{"compound": "NiPd3", "space_group": "P4/mmm", "method": "r²SCAN", "density [g/cm³]": 11.24, "energy above competing phases [meV/atom]": -4, "cohesive energy [eV/atom]": 4.26, "states at Fermi level [per eV per atom]": 0.75}
{"compound": "Na2Zn2Al7P9", "space_group": "R3m", "method": "r2SCAN+rVV10", "energy of formation [eV/atom]": -0.65}